Calculated properties

Crystal; Symmetry; Case; Functional; Result
TiSiO4; F-43m; -; rigid-ion Morse (force field); average volume per atom 20.0 Å³ per atom
SnSi7; Pm; -0.75% biaxial strain in the (100) plane; GFN1-xTB (tight binding); lowest zone-centre optic mode frequency (negative when imaginary) 40.21 cm-1